| crystal | space group | functional | E_f [eV per atom] |
|---|---|---|---|
| YPd2B | P6_222, No. 180 | r2SCAN | -0.76 |